formula & space group & functional & off-diagonal share of the lattice thermal conductivity at room temperature from r2SCAN Boltzmann transport [%] & lattice thermal conductivity anisotropy κ_max/κ_min at room temperature (dispersion-corrected r2SCAN) & lowest directional κL at room temperature (r2SCAN+vdW) [W m-1 K-1] & r2SCAN+vdW average phonon linewidth-to-frequency ratio at room temperature [%] & directionally averaged lattice thermal conductivity κL at room temperature from the r2SCAN phonon BTE [W m-1 K-1] \\
\hline
orthorhombic InY3Se6 & Cmc2_1 & Boltzmann equation in r2SCAN+rVV10 & 9.32 & 1.48 & 1.68 & 1.5 & 2.14 \\